Calculated properties

Hg2Mn6S7Se (P3m1)
functional: DFT (PBEsol)
remark: not the ground state
formation energy from the elements: -0.30 eV/atom

Sc2In3Ga2N7 (scandium indium gallium nitride) (I4mm)
functional: PET-OMat-S (machine-learned potential)
formation energy from the elements: -0.40 eV/atom

Sc2CS (R-3m)
functional: RPA@r²SCAN
formation energy from the elements: -1.58 eV/atom

BeHgZn2S3Se (Cm)
functional: DFT (r2SCAN)
formation energy from the elements: -0.74 eV/atom

SiI3At (Pmn21)
functional: r²SCAN+D3(BJ)
formation energy from the elements: -0.64 eV/atom

Lu-Pd-In compound Lu6PdIn2 (P-62m)
functional: DFT (LDA)
remark: doubtful: it includes the strain energy of another functional's geometry
formation energy from the elements: -0.39 eV/atom

CaZnOTe (P63mc)
functional: MACE-MPA-0 (machine-learned potential)
formation energy from the elements: -1.69 eV/atom

Sc3Co4Hg (R-3m)
functional: MS1
remark: doubtful: it includes the strain energy of another functional's geometry
formation energy from the elements: -0.21 eV/atom

BaScCuTe2Se (Cmc21)
functional: DFT (PBEsol)
formation energy from the elements: -1.26 eV/atom

Ag2HgSbTe4 (I-42m)
functional: BEEF-vdW
formation energy from the elements: -0.01 eV/atom

ZrFeH (Pmma)
functional: DFT (PBEsol)
formation energy from the elements: -0.34 eV/atom

Ta7Ge (tantalum germanide) (Pm-3)
functional: hybrid DFT (HSE06)
formation energy from the elements: -0.17 eV/atom

Cs3RbS2 (P-4m2)
functional: SevenNet-l3i5 (machine-learned potential)
formation energy from the elements: -1.02 eV/atom

CsRbMgI4 (cesium rubidium magnesium iodide) (Cmcm)
functional: DFT (PBEsol)
formation energy from the elements: -1.49 eV/atom

Ba2Cu2NiO2Se2 (I4/mmm)
functional: DFT (r2SCAN)
formation energy from the elements: -1.49 eV/atom

Cd2Zn3S3Se2 (R3m)
functional: DFT (r2SCAN)
remark: doubtful: it includes the strain energy of another functional's geometry
formation energy from the elements: -0.84 eV/atom

Ti4Al2Sn5Ge (titanium aluminum tin germanide) (Cm)
functional: LAK
remark: doubtful: it includes the strain energy of another functional's geometry
formation energy from the elements: -0.09 eV/atom

V-Nb compound V4Nb3 (R-3m)
functional: MACE-MPA-0 (machine-learned potential)
remark: doubtful: it relaxed to a cell whose proportions differ from the given one's by over 8%
formation energy from the elements: 0.06 eV/atom

Sr2CoZnO2S2 (P3m1)
functional: DFT (PBEsol)
formation energy from the elements: -1.69 eV/atom

YAl2B5N8 (P3m1)
functional: r²SCAN+D3(BJ)-ATM
formation energy from the elements: -0.37 eV/atom

InAlS2 (Cm)
functional: SCAN
remark: doubtful: it includes the strain energy of another functional's geometry
formation energy from the elements: -0.97 eV/atom

Sr3Al3Si2VO14 (P321)
functional: DFT (PBEsol)
formation energy from the elements: -3.03 eV/atom

RbTaCl6 (C2/m)
functional: vdW-DF-C09
formation energy from the elements: -1.85 eV/atom
experimental value: RbTaCl6 (phase not stated): formation enthalpy -1363.9 kJ/mol (single crystal, 298 K)

Ti3Ir2NiAl2Si (Amm2)
functional: DFT (PBEsol)
formation energy from the elements: -0.82 eV/atom